Computed values

Within r2SCAN meta-GGA, wurtzite Al0.75Sc0.25N with Y on 8.33% of the cation sites ((0001) film at +3% biaxial strain, one quasi-random Al32Sc12Y4N48 cell) (remark: the same calculation in r2SCAN+rVV10 missed its lab check) is found to have an ordinary component of the high-frequency dielectric tensor, E ⊥ c of 5.08 and an εzz^∞ (z ∥ c) of 5.32.